First-principles data

Formula & Space group & Method & Result \\
\hline
Mn5FeAl2 & Amm2, orthorhombic & r2SCAN+rVV10 & heat of formation -0.14 eV per atom \\
Cs2FeO(PO4) & Ama2 & r2SCAN+U & heat of formation -2.27 eV per atom \\
Li3ReO5 & P-1 & PBE & heat of formation -1.90 eV per atom \\
KMn4AsSe3 & I4mm, tetragonal & r2SCAN+rVV10 & largest site-resolved magnetic moment 4.03 Bohr magnetons; net magnetization 0.00 T; modulus of the electron spin polarization P(EF) 0.0 %; energetic preference for ferromagnetism over the lowest-lying alternative ordering -371.9 meV per magnetic atom \\